crystal  system  functional  remark  ν̃_harm [cm-1]
α-cristobalite SiO2(101) surface with 4.9 single silanol groups per nm²  band of the O-H stretch of OH bonded to Si (one mode per cell) at the reacting site after the step O-H* + SiMe3(NMe2) → O-SiMe3* + HNMe2, 1.6 nm² cell  DFT-PBEsol  such values missed their lab check in r2SCAN+rVV10; the product may have lower forms  3713